[DFT (PBEsol)] Mg2AgGa8 (P4/mmm), Ag_Ga× defect (site 2 of 3), 33-atom supercell: average DOS within approximately ±0.4 eV of the Fermi level = 0.357 states/eV per atom
[hybrid DFT (HSE06)] Y2Ir3Ga (P63/mmc): average DOS within approximately ±0.4 eV of the Fermi level = 0.438 states/eV per atom
[rSCAN] ScNi5 (P6/mmm): average DOS within approximately ±0.4 eV of the Fermi level = 0.907 states/eV per atom, spin polarisation of the electronic states near the Fermi level = -49.16 %, largest on-site spin moment = 0.494 Bohr magnetons
[HISS] MgNbPd6 (P4/mmm), Sc_Nb defect, 1 out of 4: average DOS within approximately ±0.4 eV of the Fermi level = 0.302 states/eV per atom
[DFT (PBEsol)] A15 Nb3Sn (Pm-3n), Ti_Sn defect, 1 out of 8: average DOS within approximately ±0.4 eV of the Fermi level = 1.086 states/eV per atom
[HSE12s] Hf3Zr3TaN8 (R-3m): average DOS within approximately ±0.4 eV of the Fermi level = 0.237 states/eV per atom
[hybrid DFT (HSE06)] A15 Mo3Ir, Cd_Ir defect, 1 out of 8: average DOS within approximately ±0.4 eV of the Fermi level = 0.812 states/eV per atom
[r2SCAN+D3(BJ)] Mg4Pt5Sn6 (Cm), neutral Mg-on-Pt antisite (site 4 of 5), 45-atom cell: average DOS within approximately ±0.4 eV of the Fermi level = 0.361 states/eV per atom
[r2SCAN+D3(BJ)] ZrTiPd2Cu2Al2 (P-4m2), Cu_Pd× defect, 32-atom supercell: average DOS within approximately ±0.4 eV of the Fermi level = 0.394 states/eV per atom
[vdW-DF2] Y2Ru3CoSi4 (P-4m2): average DOS within approximately ±0.4 eV of the Fermi level = 0.494 states/eV per atom
[DFT (r2SCAN)] YAuAl (Pnma), Cd_Au defect, 1 out of 8: average DOS within approximately ±0.4 eV of the Fermi level = 0.462 states/eV per atom
[GAM] Ta4IrPdNi2Si8 (Cm): average DOS within approximately ±0.4 eV of the Fermi level = 0.433 states/eV per atom